## CrRu3 in P6_3/mmc
r²SCAN results
net magnetic moment μ: 0.20 μB per atom

## Tl3TaTe4 in I-43m
r2SCAN+rVV10 results
net magnetic moment μ: 0.00 μB per atom

## LiLuS2 in R-3m
HSE06 results
net magnetic moment μ: 0.00 μB per atom

## BiTh2O5I in P4/nmm
r2SCAN+rVV10 results
net magnetic moment μ: 0.00 μB per atom

## PbMn2O3(CO3) in R3
r2SCAN+rVV10 results
remark: the magnetic order is undecided
net magnetic moment μ: 0.30 μB per atom

## Fe4Ir2GaAs in P-4m2
PBE results
net magnetic moment μ: 1.28 μB per atom

## Ni2Mn3O8 in C2/m
r2SCAN+U results
net magnetic moment μ: 0.38 μB per atom

## V6WOs in P4/mmm
r²SCAN results
net magnetic moment μ: 0.00 μB per atom

## MgTiNi2Sb2 in R3m
PBE results
net magnetic moment μ: 0.00 μB per atom

## TiMn2As in Cmcm
r²SCAN results
net magnetic moment μ: 0.00 μB per atom

## Sr2AuIn7 in P4mm
r²SCAN results
net magnetic moment μ: 0.00 μB per atom

## Rb2NaLaSb2 in P-4m2
r²SCAN results
net magnetic moment μ: 0.00 μB per atom